r2SCAN predicts that MoNi2Pt5 (Pbam) has a states at the Fermi level per eV per atom of its element (Mo 4d) of 1.45, a states at the Fermi level per eV per atom of its element (Ni 3d) of 1.03 and a states at the Fermi level per eV per atom of its element (Pt 5d) of 0.64.
r2SCAN gives monoclinic rhodium platinum germanide Rh$_2$PtGe$_4$ (C2/m, #12) a reflectance (450 nm) of 48 %, a reflectance (550 nm) of 50 %, a reflectance (633 nm) of 52 % and a reflectance (650 nm) of 52 %.
r²SCAN+rVV10 predicts that rock-salt rubidium chloride has a mean electron mass of 0.43 electron masses. Experimentally, it has an electron mass of 1.04 m_e (rock salt, polaron mass).
r2SCAN gives SrRhGe2 (Cmcm) a volume of 21.1 Å³ per atom.